First-principles data

Calculations on Ca2MgPd2 in No. 71 ((001) biaxial strain, ε = +2.4%) with hybrid DFT (HSE06) yield a volume per atom of 24 A^3/atom.

With DFT-PBEsol, we obtain for Cd2HgSeTe2 in No. 8 a volume per atom of 32 A^3/atom.